{"compound": "polar orthorhombic (Pca21) HfO2 with Si on 3.12% of the cation sites and Sn on 3.12% of the cation sites", "system": "stress-free, one quasi-random Hf30SiSnO64 cell", "method": "LDA", "tr(ε^S)/3 (static, relative)": 21.9, "static dielectric constant along the long a axis at fixed strain": 19.0, "static dielectric constant along b at fixed strain": 24.1, "ε33^S (static, polar axis c)": 22.7}
{"compound": "CF3C(O)O adsorbed on Rh(111)", "method": "rev-vdW-DF2", "d_min(O–Rh), adsorbate O to surface Rh [Å]": 2.10, "internal O-C bond length of the adsorbate [Å]": 1.26, "internal C-C bond length of the adsorbate [Å]": 1.55, "longest carbon-fluorine bond length in the adsorbate [Å]": 1.35}
{"compound": "bare (001) face of TiSi2 in the C54 structure (Strukturbericht notation)", "system": "HfCl4 adsorbed on a full inhibitor layer of aniline (bound by aniline → C6H6N* + H*; 4.5 per nm²), less one molecule per cell,, 1.57 nm² supercell", "method": "optB88-vdW//r2SCAN+rVV10", "remark": "not checked against measurements; the slab has a lower form", "molecular adsorption energy, E(surface + molecule) − E(surface) − E(molecule) [eV]": -0.91}
{"compound": "thermal ALD of Ru on Ru(0001) from Ru(Me-amd)2(CO)2, then NH3", "system": "doses: 10 Pa for 2 s then 100 Pa for 10 s, with 5 s purges, Me-amd: N,N'-dimethylacetamidinate", "method": "a mean-field microkinetic model on optB88-vdW//rev-vdW-DF2 (worse than guessing on published processes)", "remark": "this model missed its lab check; the model has no sink for the precursor's carbon, so any that stays limits growth", "lower limit of the ALD temperature window (scanned from 50 to 400 °C) [°C]": 400}
{"compound": "4H-SiC", "space_group": "P6_3mc, #186", "system": "Si-on-C antisite defect, 4H polytype, charge +1, spin 1/2, on the quasi-cubic site of C, about C1 symmetry, nucleus: C with 4 Si at 1.85 to 1.90 Å, 3.18 Å from the atom with the most spin", "method": "HSE06", "A(¹³C) principal value (smallest in magnitude) [MHz]": 0.45, "¹³C hyperfine tensor eigenvalue with the second-largest absolute value [MHz]": 0.83, "largest-magnitude principal value of the ¹³C hyperfine tensor [MHz]": 11.7, "part of the ¹³C hyperfine constant a_iso due to core-electron spin polarization [MHz]": -3.93}
{"compound": "amorphous In-Ga-Zn-O (In:Ga:Zn = 1:1:2)", "system": "O atom (bonded to 2 In and 1 Ga; 3.29 Å from the defect) at an O vacancy (charge +2; the missing O was bonded to 1 In, 1 Ga and 2 Zn; nearest metals Zn at 2.4 Å, Zn at 2.4 Å, Ga at 2.6 Å, Zn at 3.3 Å and Ga at 3.4 Å)", "method": "HSE06 on r2SCAN geometries", "remark": "such values missed their lab check; a learned potential made the glass; includes a lasting rearrangement of the glass; the sign means little, as η is near 1", "oxygen-17 quadrupolar coupling C_Q [MHz]": 4.09}
{"compound": "pristine surface of amorphous InGaZnO4", "system": "surface In atom (bonded to 4 O, and to Cl of the adsorbate; 1.2 Å below the adsorbate-free surface's top heavy atom) beside intact adsorbed MoO2Cl2, coverage 0.86 × 10¹⁴ cm⁻²", "method": "PBEsol ΔSCF on r2SCAN+rVV10 geometries", "remark": "its lab check passed, but had no case like this; one small patch, and a learned potential made the glass; partly dissociated, with a bond stretched by over 18%; at best metastable, as a reacted form is lower", "In 3d5/2 binding energy shift relative to the substrate peak [eV]": 0.43}
{"compound": "beta-Si3N4", "system": "Sb incorporated on the Si sublattice", "method": "DD-RSH-CAM", "nearest-neighbour distance dNN of Sb (neighbour: N), charge +1 [Å]": 1.91, "Sb off-site displacement, q = +1 [Å]": 0.08, "nearest-neighbour distance dNN of Sb (neighbour: N), charge -1 [Å]": 2.02, "Sb off-site displacement, q = -1 [Å]": 1.67, "nearest-neighbour distance dNN of Sb (neighbour: N), charge -2 [Å]": 2.05, "Sb off-site displacement, q = -2 [Å]": 1.85}